Computed values

At the r2SCAN level, ordered Cs0.25Li0.75N3 in C2 (remark: without LO-TO splitting) shows a highest Γ-point phonon frequency of 2251 1/cm.

At the r2SCAN level, Li2MgGeO4 (lithium magnesium germanate) in Pc (remark: without LO-TO splitting) shows a highest Γ-point phonon frequency of 767 1/cm.

At the r2SCAN+rVV10 level, Na3LaBr6 in R3 (remark: without LO-TO splitting) shows a highest Γ-point phonon frequency of 179 1/cm.

According to r2SCAN, LiLa(CN2)2 in I4/mcm (remark: without LO-TO splitting) has a highest Γ-point phonon frequency of 2070 1/cm.

According to r2SCAN+rVV10, Pb3(CO3)2F2 in C2 (remark: without LO-TO splitting) has a highest Γ-point phonon frequency of 1469 1/cm.

At the r2SCAN level, CsKPtP2 in Cmcm (remark: without LO-TO splitting) shows a highest Γ-point phonon frequency of 508 1/cm.

At the r2SCAN+rVV10 level, CaMg4ZnP4 in P3m1 (remark: without LO-TO splitting) shows a highest Γ-point phonon frequency of 370 1/cm.

According to r2SCAN+rVV10, CoAlSb2Se6 in P21/m (remark: without LO-TO splitting) has a highest Γ-point phonon frequency of 336 1/cm.

According to r2SCAN+rVV10, NaBaAs in Pnma (remark: without LO-TO splitting) has a highest Γ-point phonon frequency of 192 1/cm.

According to r2SCAN+rVV10, MoP3S2 in P-3m1 (remark: without LO-TO splitting) has a highest Γ-point phonon frequency of 559 1/cm.

According to r2SCAN, Na2Ca2ThO5 in C2/m (remark: without LO-TO splitting) has a highest Γ-point phonon frequency of 618 1/cm.

According to r2SCAN+D4, GaBr3 in I222 (remark: without LO-TO splitting) has a highest Γ-point phonon frequency of 345 1/cm.

According to PBEsol+U, MnV2O4 in I41/a (remark: without LO-TO splitting) has a highest Γ-point phonon frequency of 657 1/cm.

According to r2SCAN+rVV10, KNa2Cu3Te3 in P-6m2 (remark: without LO-TO splitting) has a highest Γ-point phonon frequency of 192 1/cm.